{"formula": "In5Al2Sb7", "sg": "Imm2", "case": "neutral Sb-site vacancy (site 1 of 4), 28-atom supercell, referenced to the pure elements", "xc": "DFT-LDA", "remark": "doubtful: it includes the strain energy of another functional's geometry", "formation enthalpy [eV]": 2.82}
{"formula": "BaMg6Sn2", "sg": "P4/mmm", "case": "neutral Sn-on-Mg antisite (14-fold site), 36-atom cell, from the pure elements", "xc": "rev-vdW-DF2", "remark": "doubtful: it includes the strain energy of another functional's geometry", "formation enthalpy [eV]": -0.21}
{"formula": "InGa6P7", "sg": "R3", "case": "neutral P vacancy (site 3 of 3), 28-atom cell, from the pure elements", "xc": "PET-OMat-S (machine-learned potential)", "formation enthalpy [eV]": 2.66}
{"formula": "Rb2Li2ZrTe4", "sg": "C2", "case": "neutral Te-site vacancy, 36-atom supercell, referenced to the pure elements", "xc": "DFT-LDA", "remark": "doubtful: it includes the strain energy of another functional's geometry", "formation enthalpy [eV]": 3.55}
{"formula": "Ti4SnN2O", "sg": "P-6m2", "case": "neutral Ti vacancy (3-fold site), 32-atom cell, from the pure elements", "xc": "r2SCAN+SOC", "remark": "doubtful: it includes the strain energy of another functional's geometry", "formation enthalpy [eV]": 1.87}
{"formula": "Ta2WSi2", "sg": "P4/mbm", "case": "neutral Ta-on-W antisite, 30-atom supercell, referenced to the pure elements", "xc": "HSE06 hybrid DFT", "remark": "doubtful: it includes the strain energy of another functional's geometry", "formation enthalpy [eV]": -0.83}
{"formula": "Ba3ScTi2O9", "sg": "P-3m1", "case": "neutral N in an interstitial position, 30-atom supercell, referenced to the pure elements", "xc": "MACE-MPA-0 (machine-learned potential)", "formation enthalpy [eV]": 2.19}
{"formula": "TiNbSn4", "sg": "I4/mcm", "case": "neutral Sn-site vacancy, 24-atom supercell, referenced to the pure elements", "xc": "r2SCAN meta-GGA", "formation enthalpy [eV]": 1.84}
{"formula": "RuRhPtAl3", "sg": "Amm2", "case": "neutral Al vacancy (next to 6 Al, 2 Pt, 2 Rh and 4 Ru), 24-atom cell, from the pure elements", "xc": "r2SCAN-L", "remark": "doubtful: it includes the strain energy of another functional's geometry", "formation enthalpy [eV]": 2.73}
{"formula": "MgTiNi4", "sg": "F-43m", "case": "neutral Ni-on-Ti antisite, 24-atom cell, from the pure elements", "xc": "r2SCAN meta-GGA", "formation enthalpy [eV]": 2.10}
{"formula": "La3Pt2NiZn3", "sg": "P-62m", "case": "neutral Pt-on-Zn antisite, 27-atom supercell, referenced to the pure elements", "xc": "GGA-PBEsol", "formation enthalpy [eV]": -0.83}
{"formula": "Ca2TaIr4Si3", "sg": "P-4m2", "case": "neutral Si-on-Ir antisite (site 1 of 3), 30-atom supercell, referenced to the pure elements", "xc": "SevenNet-l3i5 (machine-learned potential)", "formation enthalpy [eV]": 1.55}